Simulation summary

compound  case  functional  remark  result
a shorted capacitor of tetragonal (P4mm) BaTiO3 (001) between Pt(001) electrodes  17 cation planes thick, ending in BaO, at -1% biaxial strain, fcc Pt strained to fit the film, abrupt single-domain model  LDA on r2SCAN+rVV10 geometries  the same calculation in HSE06 missed its lab check  n-type SBH (polarization away from the interface) 0.32 eV; Schottky barrier for electrons Φ<sub>Bn</sub> (P toward the contact) 0.69 eV; hole barrier height for polarization directed away from the interface 1.49 eV; p-type SBH (polarization into the interface) 1.11 eV
the reaction HfHCl* → HfH* + Cl* on Hf/N-terminated HfN(100)  -  optB88-vdW//rev-vdW-DF2  the same calculation in rev-vdW-DF2 missed its lab check; the program warned about an electronic state  reaction barrier measured from the adsorbed reactant 1.06 eV
atomic O adsorbed on fluorinated bixbyite Y2O3(111), with 9.3 F per nm²  θ = 0.52 nm⁻²  r2SCAN+rVV10  one of several forms of this termination  closest bonding distance of adsorbate O to surface Y 2.32 Å; shortest adsorbate O–surface O bond length 1.47 Å
ionizing collision of an electron with a free WH<sub>2</sub>Cl molecule producing WH<sub>2</sub> + Cl⁺ + 2e  -  ωB97M-V//ωB97X-D3(BJ)  not checked against measurements  thermochemical threshold at 0 K 17.50 eV
gaseous RuMeCl  name: chloro(methyl)ruthenium  ωB97X-D3(BJ)  a ground state's spin is unsure  Ru–C distance 2.074 Å; Ru–Cl distance 2.278 Å; θ_C-Ru-Cl 162 degrees
Cu adatom (single) on Cu(111), top layer Cu_3Si in composition  -  transition-state theory on r2SCAN+rVV10  not checked against measurements; the added element's arrangement is assumed  jump rate per path along the easiest diffusion direction at 25 °C 4.1e+08 s⁻¹; jump rate per path along the easiest diffusion direction at 100 °C 2.4e+09 s⁻¹; jump rate per path along the easiest diffusion direction at 250 °C 1.7e+10 s⁻¹; jump rate per path along the easiest diffusion direction at 400 °C 5.2e+10 s⁻¹
the aqueous equilibrium [Hf(OH)4(H2O)2] + NO3⁻ + H⁺ ⇌ [Hf(NO3)(OH)3(H2O)3]  ligand, in any protonation state: nitrate  ωB97M-V/SMD//B3LYP-D4 with no outer waters and a literature proton hydration energy  not checked against measurements, and ωB97M-V/SMD's mean absolute error on binding constants is 8.1 log units  log10(K<sub>eq</sub>) at T = 25 °C 0.4; Δ<sub>r</sub>G° at 25 °C -2.2 kJ/mol
wurtzite beryllia  In replacing Be, μ<sub>i</sub> = μ<sub>i</sub>(pure element) for every species  rev-vdW-DF2 with HSE06 band edges  not converged with the cell's size; not checked against measurements  formation energy ΔE<sub>f</sub> with the Fermi level at the center of the bandgap 7.53 eV; ground-state defect charge for E<sub>F</sub> − E<sub>V</sub> = E<sub>g</sub>/2 1 e
clean (110) surface of tungsten  reaction MoCl5 → MoCl4* + Cl* at a full inhibitor layer of 1-hexene (bound by BuCHCH2 → C6H11* + ½ H2; 3.4 per nm²), less one molecule per cell,, 10 Pa gas pressure, 1.48 nm² cell  transition-state theory on optB88-vdW//r2SCAN+rVV10  not checked against measurements; an unconfirmed saddle; the inhibitors move aside, over an unknown barrier; the product can fall back, so it assumes a further step that takes 1 s; with estimated vibrations  base-10 logarithm of the per-site net rate in s⁻¹ at 250 °C, assuming no competing reactions 1.5; base-10 logarithm of the per-site net rate in s⁻¹ at 400 °C, assuming no competing reactions 1.3; base-10 logarithm of the per-site net rate in s⁻¹ at 550 °C, assuming no competing reactions 0.9
low-cristobalite SiO<sub>2</sub>(101) (NH<sub>2</sub> coverage: 4.9 nm⁻²)  band of the Si-N stretch of NH bonded to Hf and Si (mixed with the motion of the slab's own bonds; bend of NH bonded to Hf and Si; one mode per cell) at the reacting site after the step N-H* + Hf(NEtMe)4 → N-Hf(NEtMe)3* + HNEtMe, cell covering 1.6 square nanometres  r2SCAN+rVV10  such values missed their lab check in r2SCAN+rVV10; one of several forms of this termination; the product may have lower forms  band position (harmonic approximation) 938 cm-1
ZnEt2 adsorbed on bare amorphous InGaZnO4  molecularly adsorbed at 0.86 per nm²  r2SCAN+rVV10  not checked against measurements; one small patch, and a learned potential made the glass; at best metastable, as a reacted form is lower in r2SCAN+rVV10  ΔE<sub>ads</sub> (negative means binding) -1.75 eV
ionizing collision of an electron with a free CHF<sub>2</sub>CF<sub>2</sub> molecule producing C<sub>2</sub>F<sub>4</sub> + H⁺ + 2e  parent molecule: 1,1,2,2-tetrafluoroethyl radical  CCSD(T)//ωB97X-D3(BJ)  not checked against measurements  thermochemical threshold at 0 K 15.71 eV
second transition state in the aqueous cleavage of the Si-H bond of Si(SiH3)(PH2)(OH)-H (a cluster model of silicon with phosphorus) by water  3 further explicit waters, in pure water, associative path; at this point: Si-H breaks and H transfer  B3LYP-D4/C-PCM  -  Si-H bond distance (bond to the leaving group) 1.796 Å; imaginary frequency magnitude 913 cm-1
an S vacancy near the interface of amorphous Al2O3 on monolayer MoS2  1.5 Å into the monolayer MoS2 from interface 2, at a site bonded to 3 Mo  TASK  one site in one model; the same calculation in HSE06 missed its lab check  +1/0 transition energy above the valence-band top of single-layer MoS<sub>2</sub> 0.15 eV
adatom of O on free-standing monolayer WSe2 (2H) under 2% biaxial compression  -  r2SCAN+rVV10  the same atoms are lower as another defect; not checked against measurements  binding energy of the free neutral atom to the sheet (positive if bound) 2.35 eV
OH⁻-induced Si–Si cleavage of Si(OH)<sub>3</sub>-SiH<sub>3</sub> in water (cluster model for Si)  with 4 extra explicit water molecules and 1 M etchant, via an associative route  ωB97M-V/SMD//B3LYP-D4  this method missed its lab check; the change with temperature is unreliable  Gibbs free energy barrier at 80 °C (largest rise from the reactants or any preceding minimum) 54.1 kJ/mol; per-bond log10 TST rate (rate in s⁻¹) for 1 M etchant at T = 80 °C 4.9